First-principles data

Q: What does ωB97X-D3(BJ) give for gaseous WCl5(SMe2) (name: pentachloro(dimethyl sulfide)tungsten)?
A: The minimum center–ligand bond length r(W–Cl) is 2.260 Å, the longest centre–ligand distance r_max(W–Cl) is 2.321 Å, the W-S internuclear distance is 2.583 Å, the θ_min(Cl–W–Cl) is 90 °, the widest Cl–W–Cl angle is 177 ° and the smallest angle subtended at tungsten by its chlorine and sulfur neighbours is 81 °.

Q: What does ωB97X-D3(BJ) give for gaseous WCl5(NEtMe)⁺ (doublet, cation of: pentachloro(ethylmethylamido)tungsten) (remark: the ion is at best metastable)?
A: The minimum center–ligand bond length r(W–Cl) is 2.202 Å, the longest centre–ligand distance r_max(W–Cl) is 2.253 Å, the W-N internuclear distance is 2.226 Å, the θ_min(Cl–W–Cl) is 89 °, the widest Cl–W–Cl angle is 171 ° and the smallest angle subtended at tungsten by its chlorine and nitrogen neighbours is 82 °.

Q: What does PBE0-D3(BJ) give for gaseous WCl5(OH)?
A: The shortest W–Cl bond distance between the central atom and a ligand is 2.271 Å, the r_max(W–Cl), central atom to ligand is 2.328 Å, the R(W-O), central atom-ligand is 1.848 Å, the IAO atomic charge at the W centre is 1.50 e and the Bader partial charge on the W centre is 2.75 e.